DFT results

| crystal | method | volume [Å³ per atom] |
|---|---|---|
| XA-type Fe2NiAl | TPSS | 11.5 |